HOSeY (P21/m, No. 11), (010) facet, film thickness 13.8 Å by DFT-PBEsol => ionization energy 4.9 eV
As3Nb5P3Ta (Imm2, No. 44) by DFT-PBEsol => density of states within about 0.4 eV of the Fermi level 0.264 states/eV per atom
Pd3Te10Zr2 (P-1, No. 2), neutral Te vacancy defect (v_{Te}) (site 5 of 5), calculated in a cell of 30 atoms by HSE06+D3(BJ) (remark: doubtful: the average over energy may be far from the value at the Fermi level itself, and can even change the other way) => density of states within about 0.4 eV of the Fermi level 0.336 states/eV per atom
Sn2AsTe (R-3m) by MACE-MPA-0 (machine-learned potential) => formation energy -0.2 eV/atom
Ni4Rh3 (I4/mmm, No. 139), (101) facet, film thickness 7.8 Å by DFT (LDA) => density of states within about 0.2 eV of the Fermi level 2.011 states/eV per atom, spin polarisation near the Fermi level -26.97 %, largest spin moment on one atom 0.733 μB
ordered Cd0.6Zn0.4Se0.4Te0.6 (Imm2, No. 44) by optB88-vdW => mean electron effective mass 0.06 m_e
AuBi2Sb (R-3m, No. 166), (10-10) facet, film thickness 5.0 Å by DFT-r2SCAN => mean distance to the nearest neighbour 2.823 Å, distance between the film's outermost nuclei 4.134 Å, shortest distance between two atoms 2.686 Å
Zn2In2PNO2 (Pm) by SevenNet-l3i5 (machine-learned potential) => bulk modulus 91 GPa